Simulation summary

TiN(111) with a full monolayer of O at the next-layer N lattice sites and 1/3 ML H bonded to O, reaction O-H* + Mo(MeCp)(CO)2(NO) → O-Mo(CO)2(NO)* + MeCpH (Mo(MeCp)(CO)2(NO) = dicarbonyl(methylcyclopentadienyl)(nitrosyl)molybdenum), 0.93 nm² cell by r2SCAN+rVV10 (remark: this method missed its lab check on barriers; the path was followed in a higher electronic state) -> activation barrier from the adsorbed state 1.46 eV, transition-state energy relative to the separated reactants 0.54 eV
adsorbate-free Ru (0001) facet, surface Ru atom (bonded to 9 Ru, and to Cl of the adsorbate; level with the adsorbate-free surface's top heavy atom; one of 8 alike) beside the adsorbed product of the step MoCl4* → MoCl3* + Cl* (earlier: MoCl5 dissociates at its bond to Cl), coverage 0.99 per nm² by PBEsol ΔSCF on r2SCAN+rVV10 geometries (remark: its lab check passed, but had no case like this; the product may have lower forms) -> Ru 3d5/2 BE (vs. EF, one-point calibration to experiment) 279.75 eV, Ru 3d5/2 binding energy shift relative to the substrate peak -0.24 eV
the reaction CHCHCCHCH* → CHCHC* + C2H2* on Al-terminated θ-CuAl2(001) by r2SCAN+rVV10//rev-vdW-DF2 (remark: not checked against measurements) -> ΔE of reaction with adsorbates at infinite separation 0.79 eV
gas-phase reaction Ru(CH2CHCHCH2)(PhEt) → Ru(CH2CHCHCH2) + PhEt, PhEt: ethylbenzene by a collision-limit estimate on ωB97M-V//PBE0-D3(BJ) with Lindemann falloff (remark: not checked against measurements; unsure, as CCSD(T) disagrees) -> upper-limit log10 k (k in s⁻¹) at 300 °C with 100 Pa of N₂ as bath gas -7.5
an isolated pair of neutral Mn and Bi atoms, lowest electronic state found, relative to the separate atoms by scalar-relativistic r2SCAN (remark: not checked against measurements) -> V(r = 0.35 Å) 7510.5 eV, V(r = 0.4 Å) 5136.3 eV, V(r = 0.45 Å) 3640.0 eV, V(r = 0.5 Å) 2643.9 eV, V(r = 0.6 Å) 1434.7 eV, V(r = 0.7 Å) 810.7 eV
gas-phase dissociative ionization e⁻ + GaH2(NMe3) → GaH(NMe3)⁺ + H + 2 e⁻ by B2GP-PLYP-D3(BJ)//ωB97X-D3(BJ) (remark: not checked against measurements) -> thermodynamic threshold (T = 0 K) 8.53 eV
In-Ga-Zn oxide (amorphous, 1:1:2 metal atomic ratio), O atom (bonded to 2 In, 1 Ga and 1 Zn; 3.99 Å from the defect) at interstitial H (charge +1; as a hydroxyl; nearest metals Zn at 2.5 Å, Zn at 2.6 Å, Zn at 2.6 Å, Zn at 2.9 Å and Zn at 3.0 Å) by DFT-r2SCAN (remark: such values missed their lab check; a learned potential made the glass; includes a lasting rearrangement of the glass) -> nuclear quadrupole coupling constant C_Q of ¹⁷O 2.23 MHz, EFG asymmetry parameter η 0.20
ML GeSe (structure type: SnS), in a form with no polar shift, on its own relaxed lattice by r2SCAN+rVV10 (remark: not checked against measurements; the gap closes away from the polar form, so it's sensitive to the k-mesh) -> E_tot w.r.t. the polar form 137.01 meV per 4-atom cell